First-principles data

Task: estimate the r2SCAN result for Pb3NiRhO6 (lead nickel rhodium oxide) [No. 167].
Answer: max. atomic spin moment m_s 1.550 Bohr magnetons